When KCuCl2 (R-3m, #166) ((0001)-plane biaxial strain: +1%) is calculated with PBEsol, the static dielectric constant κ is 4.